the gas-phase dissociation TaF5(NMe3)⁺ (in loosely held pieces) → TaF4(NMe3) + F⁺ / ωB97M-V//ωB97X-D3(BJ) (remark: not checked against measurements) / dissociation energy at 0 K 14.75 eV
IrOBr⁻(g) → IrO⁻(g) + Br(g) / ωB97M-V//ωB97X-D3(BJ) (remark: not checked against measurements; a ground state's spin is unsure) / dissociation energy at 0 K 4.15 eV